Computed values

With DFT-r2SCAN, we obtain for a neutral Cu-on-Y antisite (Cu_Y) in LaYCu2O2Te2 [P4mm] (supercell size: 32 atoms, reference: pure elements) an E_form of 7.0 eV.

With DFT (LDA), we obtain for a (101)-oriented TiNb2Si2 surface [P4/mbm] (film 9.2 angstroms in thickness) (remark: doubtful: it includes the strain energy of another functional's geometry) a surface formation energy of 3.0 J/m2.

With optB86b-vdW, we obtain for BaMgIn3Ga [P3m1] a DOS near EF (about ±0.4 eV) of 0.512 states/eV per atom.

Calculations on TaW3 [Immm] with DFT-PBEsol yield a DOS near EF (about ±0.2 eV) of 0.372 states/eV per atom, a mean Fermi velocity ⟨vF⟩ of 7.893 10⁵ m/s, a Hill-averaged shear modulus GH of 132.8 GPa, a VRH-averaged elastic modulus E of 346.2 GPa, a Hill-averaged Poisson ratio of 0.304 and a vL (polycrystal) of 4.992 km/s.